B2* dissociation to 2 B* on Mo(110) by harmonic transition-state theory on rev-vdW-DF2 (remark: this method missed its lab check on barriers; the saddle has no imaginary mode on a rigid slab) → log10 k_f(200 °C) in s⁻¹ 8.1, log10 k_f(300 °C) in s⁻¹ 9.0, log10 k_f(400 °C) in s⁻¹ 9.7, log10 of the reverse reaction rate per site in s⁻¹ at unit coverages and 300 °C 11.2
Ru(CH₃C(CH₂)CC(CH₂)CH₃)* → Ru* + CH₃C(CH₂)CC(CH₂)CH₃* on Ru(101̄1) by RPBE//rev-vdW-DF2 (remark: only an estimate, as no saddle converged) → activation energy (E_a) relative to the adsorbed reactant state 0.51 eV